Computed values

Task: estimate the PBE result for Fe6Rh9Sn5 [No. 82].
Answer: density 10.19 g/cm³, energy above competing phases 24 meV/atom, cohesive energy 5.09 eV/atom and states at Fermi level 0.43 per eV per atom

Q: What does r2SCAN give for MgAl2S4 [No. 74]?
A: The net magnetic moment is 0.00 μB per atom.

Task: estimate the r2SCAN result for RbHg2F6 [No. 225].
Answer: volume 18.9 Å³ per atom

Q: What does r2SCAN give for Cs3As3P4 [No. 8]?
A: The density is 3.23 g/cm³, the energy above competing phases is 61 meV/atom and the cohesive energy is 2.90 eV/atom.

Q: What does HSE06 give for K2BeSiO4 [No. 82]?
A: The computed least direct gap is 6.64 eV.

Q: What does r²SCAN+rVV10 give for LuOI [No. 166]?
A: The shear modulus is 23 GPa and the Young's modulus is 59 GPa.

Task: estimate the r²SCAN+U+rVV10 result for NiVOF5 [No. 2].
Answer: formation energy -2.55 eV per atom

Q: What does RPBE give for NiMnAl2O6 [No. 146] (compare: mixture)?
A: The band gap in RPBE is 1.29 eV.

Q: What does r2SCAN give for VCrB4 [No. 160]?
A: The volume is 8.1 Å³ per atom.

Q: What does r²SCAN+U+rVV10 give for Cs3Fe2I2Cl7 [No. 12]?
A: The net magnetic moment is 0.00 μB per atom.

Q: What does r2SCAN give for YPd2Ge2 [I4/mmm]?
A: The density is 8.16 g/cm³, the energy above competing phases is -24 meV/atom, the cohesive energy is 4.85 eV/atom and the states at Fermi level is 0.47 per eV per atom.

Task: estimate the r2SCAN result for Sr2TeOF6 [No. 9].
Answer: net magnetic moment 0.00 μB per atom

Q: What does r2SCAN give for LiCu3ZrS4 [P-43m]?
A: The net magnetic moment is 0.00 μB per atom.

Q: What does r²SCAN+D4 give for (H3O)Cl5 [No. 31]?
A: The density is 1.81 g/cm³ and the energy above competing phases is 45 meV/atom.

Q: What does r2SCAN give for cubic BaYFe4O7?
A: The largest atomic moment is 3.37 μB, the magnetisation is 0.00 T, the size of the spin polarisation at Fermi level is 0.0 % and the lead of parallel spins over the best other order is -36 meV per magnetic atom.

Q: What does r²SCAN+D4 give for NO3I [No. 4]?
A: The density is 3.46 g/cm³ and the energy above competing phases is 97 meV/atom.

Task: estimate the r²SCAN+D4 result for 2H-MoSe2.
Answer: net magnetic moment 0.00 μB per atom

Q: What does r2SCAN give for Li3Ti2O5 [No. 12]?
A: The formation energy is -2.87 eV per atom.

Task: estimate the r²SCAN+U result for cubic double perovskite Sr2CoFeO6.
Answer: volume 11.3 Å³ per atom

Task: estimate the r²SCAN+rVV10 result for K2ThI6 [No. 162].
Answer: volume 47.9 Å³ per atom

Task: estimate the r2SCAN result for H2·H2O [P41212].
Answer: net magnetic moment 0.00 μB per atom

Task: estimate the r2SCAN result for SrAuGa2Si [No. 107].
Answer: net magnetic moment 0.00 μB per atom

Task: estimate the r2SCAN result for K2ZnP2 [No. 36].
Answer: computed band gap 1.29 eV

Q: What does BEEF-vdW give for Ba2SrY4O9 [No. 161]?
A: The volume is 17.1 Å³ per atom.